Calculated properties

HfNb₅C₄ (space group C2/m, No. 12) by DFT-r2SCAN → crystallographic density Dx 8.59 g/cc, energy above the convex hull of competing phases 70 meV atom⁻¹, atomisation energy per atom 7.55 eV/atom, density of states at the Fermi energy 0.37 per eV per atom
TaReB (space group Pmma, No. 51) by the RPA on the bulk modulus (on r2SCAN's orbitals) → RPA bulk modulus 324 GPa
U₂NiIr₃ (space group P6₃/mmc, No. 194) by DFT-r2SCAN → formation enthalpy -0.59 eV/atom
Nb₄BiSe (space group P4mm, No. 99) by DFT-r2SCAN → K0 55 GPa
YTiNbMo₂O₁₂ (space group Cm, No. 8) by r2SCAN+rVV10 → K0 63 GPa
Si₂N₃H (space group P6₃/m, No. 176) by r2SCAN+rVV10 → calculated energy band gap 2.94 eV
ZrSn2O6 (space group P21/c) by r2SCAN+rVV10 → crystallographic density Dx 6.55 g/cc, energy above the convex hull of competing phases 28 meV atom⁻¹, atomisation energy per atom 5.88 eV/atom
Zr5NbC5 (space group C2/m) by DFT-PBEsol → Allen–Dynes logarithmic average frequency 35.4 meV, defect-free London length λL 68 nm, ξ0 (clean limit) 2390 nm, λep⟨(ħω)²⟩ 789 meV²
YScO3 (space group Ibca) by r2SCAN+rVV10 → crystallographic density Dx 4.54 g/cc, energy above the convex hull of competing phases 38 meV atom⁻¹, atomisation energy per atom 7.30 eV/atom; vs experiment: YScO3 (perovskite, Pnma): density 4.931 g/cm³ (from unit-cell volume)
LaCoGe (space group P4/nmm) by DFT-r2SCAN → formation enthalpy -0.60 eV/atom
Ca₄AuSb₃ (space group P2₁/c, No. 14) by DFT-r2SCAN → cell volume per atom 32.6 A^3/atom
BaTiP2 (space group Pnma) by PET-MAD, harmonic, on a structure that the potential relaxed and DFT didn't → frequency of the softest zone-centre optic mode with a machine-learning interatomic potential (negative when imaginary) 53 1/cm, ω_max(Γ) (MLIP, no LO-TO splitting) 432 1/cm, lowest phonon frequency at cell-doubling wavevectors from a machine-learning potential (negative if imaginary) 36 1/cm, largest imaginary phonon frequency from a machine-learning potential (given as negative, 0 if none) 0 1/cm, maximum phonon frequency (machine-learning potential) 432 1/cm, average phonon frequency from a machine-learning interatomic potential 195 1/cm